DFT (r2SCAN) gives Na3Pa2TaN6 (C2/m, #12) a conduction-band density-of-states effective mass of 1.9 m0, a Nc at 300 K of 6.4e+19 cm⁻³, an energy distance from the lowest conduction band to the next of 0.40 eV, a hole effective mass mp* of 1.6 m0, a valence band DOS mass of 5.5 m0 and an effective density of states at the valence band edge at 300 K of 3.2e+20 cm⁻³. DFT (r2SCAN) gives Pb2CdUO6 (P21/c, #14) a conduction-band density-of-states effective mass of 24 m0, a Nc at 300 K of 2.9e+21 cm⁻³, an energy distance from the lowest conduction band to the next of 0.00 eV, a hole effective mass mp* of 1.4 m0, a valence band DOS mass of 2.9 m0 and an effective density of states at the valence band edge at 300 K of 1.2e+20 cm⁻³. r2SCAN+rVV10 gives FrTl3Cl4 (Cmmm, #65) a conduction-band density-of-states effective mass of 0.85 m0, a Nc at 300 K of 2e+19 cm⁻³, an energy distance from the lowest conduction band to the next of 0.43 eV, a hole effective mass mp* of 1.4 m0, a valence band DOS mass of 2.0 m0 and an effective density of states at the valence band edge at 300 K of 7e+19 cm⁻³. DFT (r2SCAN) predicts that Na4Y3ScS8 (R-3m, #166) has a conduction-band density-of-states effective mass of 0.82 m0, a Nc at 300 K of 1.8e+19 cm⁻³, an energy distance from the lowest conduction band to the next of 0.05 eV, a hole effective mass mp* of 0.95 m0, a valence band DOS mass of 1.9 m0 and an effective density of states at the valence band edge at 300 K of 6.6e+19 cm⁻³.